DFT results

In experiments on Ag (Fm-3m), the longitudinal speed of sound is 3650 m/s (298 K), the transverse speed of sound is 1.59 km/s (polycrystal, 293 K) and the Debye temperature is 225 K (fcc). Calculations on face-centered cubic Ag with PET-MAD-S 1.6 (machine-learned potential) yield a polycrystalline longitudinal elastic wave velocity vl of 3.477 km s⁻¹, a transverse elastic wave velocity in the polycrystal of 1.712 km s⁻¹ and a θD from elastic constants of 220.6 K.
Calculations on SnGeSi₂₂ [P1] with PET-OMAD-S (machine-learned potential) yield a polycrystalline longitudinal elastic wave velocity vl of 7.329 km s⁻¹, a transverse elastic wave velocity in the polycrystal of 4.145 km s⁻¹ and a θD from elastic constants of 500.6 K.
With PET-MAD-S 1.6 (machine-learned potential), we obtain for AlIn3P2Sb2 [Fmm2] a polycrystalline longitudinal elastic wave velocity vl of 4.292 km s⁻¹, a transverse elastic wave velocity in the polycrystal of 2.325 km s⁻¹ and a θD from elastic constants of 252.6 K.
With SevenNet-l3i5 (machine-learned potential), we obtain for GaAl₆BP₈ [F-43m] a polycrystalline longitudinal elastic wave velocity vl of 7.731 km s⁻¹, a transverse elastic wave velocity in the polycrystal of 4.235 km s⁻¹ and a θD from elastic constants of 524.7 K.
With PBEsol, we obtain for AgLiBaGeSe₄ [I-4] a polycrystalline longitudinal elastic wave velocity vl of 3.411 km s⁻¹, a transverse elastic wave velocity in the polycrystal of 1.770 km s⁻¹ and a θD from elastic constants of 200.9 K.
Calculations on AlIn2Ga3P6 [Cm] with PET-MAD-S 1.6 (machine-learned potential) yield a polycrystalline longitudinal elastic wave velocity vl of 5.559 km s⁻¹, a transverse elastic wave velocity in the polycrystal of 3.162 km s⁻¹ and a θD from elastic constants of 372.7 K.
Calculations on AlGaInSbAs₂ [C2] with MACE-MPA-0 (machine-learned potential) yield a polycrystalline longitudinal elastic wave velocity vl of 4.287 km s⁻¹, a transverse elastic wave velocity in the polycrystal of 2.307 km s⁻¹ and a θD from elastic constants of 254.3 K.
Calculations on Ga₆PN₅ [P31m] with MACE-MPA-0 (machine-learned potential) yield a polycrystalline longitudinal elastic wave velocity vl of 6.136 km s⁻¹, a transverse elastic wave velocity in the polycrystal of 3.567 km s⁻¹ and a θD from elastic constants of 501.4 K.